DFT results

According to DFT (r2SCAN), wurtz-stannite AgCd<sub>2</sub>GaSe<sub>4</sub> has a directional harmonic mean hole mass ⟨1/m<sub>h</sub>*⟩⁻¹ of 0.284 mₑ.
According to DFT (PBEsol), AsRhTi(10-10) (P-62m, hexagonal) (11.1 Å thick film) has a work function Φ of 3.9 eV.
According to DFT (PBEsol), a 2D sheet of 1T-CrTe<sub>2</sub> (3-layer) has a net magnetization of 0.8 Bohr magnetons per atom.
At the hybrid DFT (HSE06) level, rutile MoO<sub>2</sub>(110) (3.5 Å thick film) (remark: doubtful: it includes the strain energy of another functional's geometry) shows an E<sub>surf</sub> of 1.6 J/m².
According to DFT (PBEsol), AlFeMn(110) (I4mm, tetragonal) (9.4 Å thick film) (remark: doubtful) has an E<sub>surf</sub> of 2.6 J/m².
At the DFT (PBEsol) level, Cu<sub>5</sub>Mo(110) (P4/mmm, tetragonal) (7.2 Å thick film) shows a work function Φ of 4.5 eV.
At the hybrid DFT (HSE06) level, Mo<sub>2</sub>V(010) (Cmcm, orthorhombic) (6.5 Å thick film) (remark: doubtful: the k-mesh, or the interpolation on it, may be too coarse) shows a N(E) within ~0.2 eV of E<sub>F</sub> of 0.777 states/eV per atom.
At the hybrid DFT (HSE06) level, the As<sub>Sb</sub> defect (site 1 of 2) in Sb<sub>5</sub>Sc<sub>8</sub>Sn (I-4, tetragonal) (1 out of 10) shows an energy of substitution of -0.6 eV.